First-principles data

formula, symmetry, case, functional, result
In3Al4P3As4, R3m, -1.6% uniaxial strain along [0001], DFT (PBEsol), E_strain 2.236 meV per atom; uniaxial stress (tension positive) -1.866 GPa
LiSc2Ga2, P4/mbm, +1.2% biaxial strain in the (100) plane, PET-OMat-S (machine-learned potential), E_strain 1.440 meV per atom; average in-plane stress (tensile positive) 0.924 GPa
chromium tetraboride, Immm, +3% (010) biaxial strain, PET-OMAD-S (machine-learned potential), E_strain 29.07 meV per atom; average in-plane stress (tensile positive) 20.47 GPa
Fe5Co4Pt2Ni3, P4mm, +3% uniaxial strain along [001], EAM (force field), E_strain 2.470 meV per atom; uniaxial stress (tension positive) 2.284 GPa
Mg2AsI, P3m1, -1.5% (10-10) biaxial strain, DFT (PBEsol), E_strain 3.786 meV per atom; average in-plane stress (tensile positive) -1.475 GPa
ScInAl2N4 (scandium indium aluminum nitride), Pm, +1.5% (100) biaxial strain, DFT (PBEsol), E_strain 4.767 meV per atom; average in-plane stress (tensile positive) 4.060 GPa
rock-salt PbSe, Fm-3m, -1.6% uniaxial strain along [110], DFT (PBEsol), E_strain 1.322 meV per atom; uniaxial stress (tension positive) -0.878 GPa
SnGeTe2, C2/m, +1.5% (100) biaxial strain, PET-MAD-S 1.6 (machine-learned potential), E_strain 2.168 meV per atom; average in-plane stress (tensile positive) 0.755 GPa
SnTiS3Se, P3m1, "under biaxial strain of +2.4% in the (0001) plane, other dimensions fixed", MACE-MPA-0+D3(BJ) (machine-learned potential), E_strain 11.61 meV per atom; average in-plane stress (tensile positive) 3.435 GPa
NbTa3S7Se, P3m1, "under biaxial strain of +3% in the (0001) plane, other dimensions fixed", PBE+D3(BJ), E_strain 25.22 meV per atom; average in-plane stress (tensile positive) 6.868 GPa
Ag2MgGeTe4, I-4, -2.4% (001) biaxial strain, PET-MAD-S 1.6 (machine-learned potential), E_strain 4.482 meV per atom; average in-plane stress (tensile positive) -0.952 GPa
MoWS2Se2, P-6m2, "under biaxial strain of +1% in the (0001) plane, other dimensions fixed", PET-OMAD-S+D3(BJ) (machine-learned potential), E_strain 3.173 meV per atom; average in-plane stress (tensile positive) 2.798 GPa
Zr4InAlN2 (zirconium indium aluminum nitride), P-6m2, +1% (0001) biaxial strain, PET-OMAD-S (machine-learned potential), E_strain 2.553 meV per atom; average in-plane stress (tensile positive) 2.392 GPa
vanadium pentoxide, P-1, +3% (100) biaxial strain, PET-MAD-S 1.6+D3(BJ) (machine-learned potential), E_strain 17.28 meV per atom; average in-plane stress (tensile positive) 7.207 GPa
In2AlP3, P3m1, -1.6% uniaxial strain along [0001], GFN1-xTB (tight binding), E_strain 1.693 meV per atom; uniaxial stress (tension positive) -1.354 GPa
Al4PAs3, Pmm2, "under biaxial strain of +3% in the (001) plane, other dimensions fixed", GFN1-xTB (tight binding), E_strain 16.53 meV per atom; average in-plane stress (tensile positive) 3.806 GPa